At the r2SCAN level, AlBr2Cl4Ti (P-1) (remark: doubtful: the cells may differ in a second way, such as a distortion that only some of them made, so their differences needn't come from the stated change) shows a ΔE_mix vs. R-3 TiAlBr6 and R-3 TiAlCl6 of -7.248 meV/atom.